Formula & Symmetry & Functional & Formation energy [eV per atom] \\
\hline
Ti4AgSi4 & C2/m & r2SCAN & -0.6 \\
AgCuY & C2/m, #12 & r2SCAN & -0.3 \\